Simulation summary

compound, symmetry, case, functional, remark, result, lab value
MgSiO₃, "R3c, No. 161", "(112̄0) surface plane, 4.9 Å slab", DFT (PBE), -, computed energy gap 3.21 eV, "bulk MgSiO3 (enstatite, Pbca): band gap 8.8 eV (300 K, normal-incidence specular reflectance)"
hcp Zr, -, "(0001) surface plane, 10.2 Å slab", DFT (PBEsol), -, computed energy gap 0.00 eV, "bulk Zr (hexagonal, P63/mmc): band gap 0 eV (a metal, no gap)"
SnSiO₄, "Cmmm, No. 65", "tin-site bismuth (Bi_Sn), biaxial ε_∥ = +2% on (001) ≡ {001}_tet, doping level 1/4", DFT (PBEsol), -, a 6.400 Å; b lattice parameter 6.564 Å; cell length c 2.977 Å; mean distance between the dopant and its 6 nearest neighbours 2.171 Å; volume change per atom 1.968 %, -
Al₄Ni₃, "C2/m, No. 12", "(001) surface plane, 13.6 Å slab", DFT (PBE), doubtful: it includes the strain energy of another functional's geometry, E_surf 1.41 J/m², -
Si₂CGe, "R3m, No. 160", "neutral carbon on the silicon site (C_Si) (3-fold site), pure-element reservoirs, 28-atom supercell", DFT (r2SCAN), doubtful, energy of formation 5.68 eV, -
PtBaSi, "P2₁3, No. 198", "(001) surface plane, 13.3 Å slab", DFT (PBEsol), -, density of states within about 0.2 eV of the Fermi energy 0.449 states/eV per atom, -
Cu₂AgCo, "P4/mmm, No. 123", "(110) surface plane, 7.6 Å slab", DFT (PBE), -, mean nearest-neighbor separation 2.500 Å; slab thickness d between the centres of the outermost atoms 6.233 Å; shortest interatomic distance 2.399 Å, -
SnZrS₄, "C2/m, No. 12", "two-dimensional (2D) nanosheet, layer count 1", DFT (LDA), doubtful: it includes the strain energy of another functional's geometry, formation energy per atom -1.04 eV atom⁻¹, -